{"formula": "La3CuO6", "sg": "P2/m, monoclinic", "xc": "SevenNet-0+D3(BJ) (machine-learned potential)", "remark": "without LO-TO splitting", "ω_max(Γ) [cm^-1]": 544}